When DyAgSb2 [#129] is calculated with r2SCAN (remark: metallic, and in good metals electrons carry most of the heat), the bulk over shear modulus is 2.17, the longitudinal sound speed is 3.64 km/s, the transverse sound speed is 1.94 km/s, the mean sound speed is 2.17 km/s, the Debye temperature is 223 K and the minimum lattice thermal conductivity is 0.50 W/(m K).